DFT results

Q: What does LAK on r2SCAN geometries give for an O atom (bonded to 3 In; 2.70 Å from the defect) at interstitial H (charge +1; as a hydroxyl; nearest metals In at 2.6 Å, In at 2.6 Å, Zn at 2.8 Å, In at 2.8 Å and Zn at 3.0 Å) in amorphous InGaZnO4 of low density (4.75 g/cm³) (remark: such values missed their lab check; a learned potential made the glass)?
A: The oxygen-17 quadrupolar coupling C_Q is 3.81 MHz.